Task: estimate the MACE-MPA-0 (machine-learned potential) result for tetragonal Pb2TiSnO6 in I4mm, #107 ((001) biaxial strain, ε = -1.5%) (remark: doubtful: it relaxed to a cell whose proportions differ from the given one's by over 8%).
Answer: E(ε) − E(0) -8.363 meV per atom and average in-plane normal stress (+ tensile, − compressive) 4.242 GPa

Q: What does DFT-PBE give for trigonal In2AlAs3 in P3m1, #156 (ε_[11-20] = -3.6%, uniaxial)?
A: The E(ε) − E(0) is 8.797 meV per atom and the uniaxial stress (tension positive) is -2.923 GPa.

Q: What does GFN1-xTB (tight binding) give for a two-dimensional crystal of W3S4Se2 (-3% uniaxial strain along the shortest lattice vector)?
A: The E(ε) − E(0) is 10.39 meV per atom and the uniaxial stress (tension positive) is -3.850 N/m.

Q: What does PET-MAD-S 1.6 (machine-learned potential) give for orthorhombic HfTa2Ge6 in C222, #21 ((100) biaxial strain, ε = -3%)?
A: The E(ε) − E(0) is 35.72 meV per atom and the average in-plane normal stress (+ tensile, − compressive) is -12.44 GPa.

Task: estimate the LAK result for orthorhombic ordered Sn0.125Si0.875 in Amm2, #38 ((001) biaxial strain, ε = +1%).
Answer: E(ε) − E(0) 2.301 meV per atom and average in-plane normal stress (+ tensile, − compressive) 1.651 GPa

Task: estimate the SevenNet-l3i5 (machine-learned potential) result for orthorhombic In2Ga2AlSb5 in Imm2, #44 ((001) biaxial strain, ε = -1.5%).
Answer: E(ε) − E(0) 2.303 meV per atom and average in-plane normal stress (+ tensile, − compressive) -0.761 GPa

Q: What does rev-vdW-DF2 give for cubic germanium(IV) bromide in P-43m, #215 ((001) biaxial strain, ε = +1.5%)?
A: The E(ε) − E(0) is 0.415 meV per atom and the average in-plane normal stress (+ tensile, − compressive) is 0.159 GPa.

Q: What does DFT-PBE give for TiSe2O6 in P21/c (+3% biaxial strain in the (100) plane)?
A: The E(ε) − E(0) is 3.042 meV per atom and the average in-plane normal stress (+ tensile, − compressive) is 0.866 GPa.

Q: What does EAM (force field) give for D022 TiAl3 in I4/mmm (-1.6% uniaxial strain along [110]) (remark: doubtful: it relaxed to a cell whose proportions differ from the given one's by over 8%)?
A: The E(ε) − E(0) is 1.046 meV per atom and the uniaxial stress (tension positive) is -1.274 GPa.

Task: estimate the GFN1-xTB (tight binding) result for Co3NiSi8 in C2/m (+1% uniaxial strain along [010]).
Answer: E(ε) − E(0) 0.539 meV per atom and uniaxial stress (tension positive) 1.220 GPa

Q: What does MACE-MPA-0 (machine-learned potential) give for FeB-type YNi ((001) biaxial strain, ε = +1.6%)?
A: The E(ε) − E(0) is 3.091 meV per atom and the average in-plane normal stress (+ tensile, − compressive) is 1.491 GPa.

Q: What does DFT-PBEsol give for HfTiGe2Si2 in F222 (-2% uniaxial strain along [100]) (remark: doubtful)?
A: The E(ε) − E(0) is 5.065 meV per atom.

Q: What does DFT-PBE give for Ti2CSn MAX phase in P63/mmc (+0.75% shear strain between [11-20] and [1-100])?
A: The E(ε) − E(0) is 0.216 meV per atom and the shearing stress (τ) is 0.628 GPa.

Q: What does MACE-MPA-0 (machine-learned potential) give for orthorhombic ordered In0.75Ga0.25P in Amm2, #38 (shear strain of +3.38% between the [100] and [010] directions)?
A: The E(ε) − E(0) is 1.804 meV per atom and the shearing stress (τ) is 0.685 GPa.

Task: estimate the PET-OMat-S (machine-learned potential) result for Hf2TiSiO8 in Cmm2 (-2% biaxial strain in the (100) plane).
Answer: E(ε) − E(0) 16.87 meV per atom and average in-plane normal stress (+ tensile, − compressive) -12.95 GPa

Task: estimate the SevenNet-l3i5+D3(BJ) (machine-learned potential) result for orthorhombic SrPbTi2O6 in Amm2, #38 ((001) biaxial strain, ε = -1%).
Answer: E(ε) − E(0) 1.973 meV per atom and average in-plane normal stress (+ tensile, − compressive) -2.399 GPa